Computed values

r2SCAN+rVV10 predicts that a neutral missing silver atom (VAg) in monoclinic ordered AgIn₀.₅Ga₀.₅TeSe [C2] has a change in total cell magnetization due to one vacancy of 0.00 μ_B.
r2SCAN gives TiNb4Mo3 [R-3m] a bulk modulus K of 198 GPa.